First-principles data

| Compound | Space group | System | Method | Remark | Result |
|---|---|---|---|---|---|
| MgHfO3 | R-3 | - | TM | doubtful | electron effective mass 0.60 m_0 |
| RbBS$_2$(10$\bar{1}$1) surface | R$\bar{3}$c, rhombohedral | 11.2 Å slab | GGA-PBEsol | - | E$_{surf}$ 0.2 J/m^2 |
| Ge$_5$Te$_6$(110) surface | C2/m, monoclinic | 17.5 Å slab | LDA | doubtful: the cells may differ in a second way, such as a distortion that only some of them made, so their differences needn't come from the stated change | calculated electronic band gap 0.0 eV |
| CaPdIn2 | Cmcm | (001) surface, 15.5 Å film | r²SCAN | - | E$_{surf}$ 1.1 J/m^2 |
| rubidium nickel chloride Rb$_2$NiCl$_5$ | I4mm, tetragonal | (100) surface, 10.5 Å slab | r²SCAN | - | maximum local spin moment 0.883 μB |
| AuZn$_2$Ga intermetallic | P4/mmm, tetragonal | - | vdW-DF2 | doubtful: it relaxed to a cell whose proportions differ from the given one's by over 8% | wavenumber of the lowest-lying optical phonon at the Brillouin zone centre (negative if imaginary) -34.11 cm^-1 |
| SiSSe | P$\bar{1}$, triclinic | chlorine substitutional on sulfur, substituted fraction x = 1/12 | DD-r2SCANH | - | calculated largest energy gap near the Fermi level 2.762 eV; calculated HOMO-LUMO gap 2.762 eV; M$_{tot}$ per cell 1 μB; maximum local spin moment 0.283 μB |
| scandium bismuth oxide Sc$_6$BiO$_{12}$ | R$\bar{3}$, rhombohedral | - | BLYP | - | electronic density of states near the Fermi level (within about 0.4 eV) 0.560 states/eV per atom |
| gold aluminum sulfide AuAlS$_2$ | R$\bar{3}$m, rhombohedral | neutral vacant sulfur site, 64-atom host supercell | GGA-PBEsol | - | calculated largest energy gap near the Fermi level 1.457 eV; calculated HOMO-LUMO gap 1.457 eV |
| LaGaSe2 | Pmc21 | neutral La vacancy, 32-atom cell, from the pure elements | vdW-DF2 | doubtful: it includes the strain energy of another functional's geometry | E$_{form}$ 5.3 eV |
| Zr4NiSi4 | C2/m | neutral Si vacancy (10-fold site), 27-atom cell | HSE | doubtful: the average over energy may be far from the value at the Fermi level itself, and can even change the other way | electronic density of states near the Fermi level (within about 0.4 eV) 0.399 states/eV per atom |
| In$_2$Al$_3$As$_4$Sb | I$\bar{4}$m2, tetragonal | neutral vacant arsenic site (site 1 of 2), relative to the pure elements, supercell of 30 atoms | r²SCAN | - | E$_{form}$ 3.5 eV |
| Cu$_2$GeSeS$_2$ | Cc, monoclinic | - | SevenNet-0+D3(BJ) (machine-learned potential) | - | B$_0$ 74 GPa |
| titanium vanadium antimonide TiV$_5$Sb$_2$ | P$\bar{4}$m2, tetragonal | indium substitutional on antimony, substituted fraction x = 1/8 | r²SCAN | - | electronic density of states near the Fermi level (within about 0.4 eV) 1.086 states/eV per atom |
| lithium cobalt oxide Li$_6$CoO$_4$ | P4$_2$/nmc, tetragonal | sulfur substitutional on oxygen, substituted fraction x = 1/16 | r2SCAN+rVV10 | - | M$_{tot}$ per cell 12 μB; maximum local spin moment 2.482 μB |
| lanthanum scandium bismuth phosphide La$_2$Sc$_2$Bi$_2$P | I4/mmm, tetragonal | (100) surface, 7.3 Å slab | HSE | - | electronic density of states near the Fermi level (within about 0.2 eV) 0.811 states/eV per atom |
| Cd3HgSe2Te2 | Pm | Cl substituting for Se (next to 3 Cd and 1 Hg), 1 in 8 | GGA-PBEsol | - | energy of substitution -0.1 eV |
| V2MoO6 | P42/mnm | (001) surface, 12.3 Å film | r²SCAN | - | electronic density of states near the Fermi level (within about 0.2 eV) 0.294 states/eV per atom; spin polarization P close to the Fermi level 92.63 % |
| TiSnTaSe6 | P3m1 | As substituting for Se (site 6 of 6), 1 in 24 | r2SCAN+D3(BJ) | doubtful | energy of substitution 1.1 eV |
| rubidium palladium sulfide Rb$_2$Pd$_3$S$_4$ | Fddd, orthorhombic | (010) surface, 5.4 Å slab | HSE | - | calculated minimum direct band gap 0.689 eV |
| Mo$_2$Ru$_3$Si$_3$Ge$_2$ | P2/m, monoclinic | - | vdW-DF-cx | - | electronic density of states near the Fermi level (within about 0.4 eV) 0.628 states/eV per atom |
| Li$_2$EuGeS$_4$(100) surface | I$\bar{4}$2m, tetragonal | 13.0 Å slab | r²SCAN | - | E$_{surf}$ 0.5 J/m^2 |
| γ-Nb$_5$Si$_3$ | - | - | LDA (VWN) | - | electronic density of states near the Fermi level (within about 0.4 eV) 0.724 states/eV per atom |
| MgO2 | Pa-3 | Bi substituting for Mg, 1 in 16 | r2SCAN+rVV10 | doubtful: it includes the strain energy of another functional's geometry | energy of substitution 5.4 eV |